Simulation summary

Task: estimate the LDA (VWN) result for a two-dimensional crystal of SiH (P-3m1, no. 164) (1L).
Answer: calculated band gap 2.1 eV

Task: estimate the PBE result for a (11-20)-oriented surface of Ge<sub>3</sub>Si<sub>2</sub>C<sub>3</sub> (P3m1, no. 156) (film 4.9 angstroms in thickness).
Answer: surface energy per unit area 0.9 J/m²

Q: What does PBE give for Ge substituting for P in InAlPAs (P3m1) (1 in 9)?
A: The substitution energy E<sub>sub</sub> is 1.4 eV.

Q: What does LDA give for a two-dimensional crystal of ZnSnTe<sub>2</sub> (R3m, no. 160) (N = 2 layers) (remark: doubtful)?
A: The E<sub>vac</sub> − E<sub>VBM</sub> is 5.9 eV.